Computed values

vdW-DF2 predicts that adsorbed TaF₅ on the distorted bare c-TaN(100) surface (molecularly adsorbed at 0.65 per nm²) (remark: distant slab atoms move, so it may depend on the cell's size; the thin slab distorts; the surface is metastable, as it has a lower form) has a shortest bond from adsorbate Ta to surface N of 2.13 Å.